PET-OMATPES (a learned potential that was trained on r²SCAN), at its own relaxed structure and not DFT's run on Heusler Pd2ZrAl (Fm-3m) finished: atomic volume = 16.6 A^3/atom